## GeS₂ in P4₂/nmc
GW (G0W0@PBE) results
calculated band gap: 2.16 eV
experimental value: GeS2 (phase not stated): band gap = 3.4 eV

## Ba₂TiSnO₆ (barium titanium tin oxide) in P4/mmm
GLLB-SC results
calculated band gap: 3.70 eV

## ordered Ga₀.₅Al₀.₅N in P3m1, +1% biaxial strain parallel to (0001)
PBE results
calculated band gap: 2.64 eV

## Ga₂NP in P-6m2, keeping the Al₂NP lattice
r2SCAN+D3(BJ) results
calculated band gap: 0.00 eV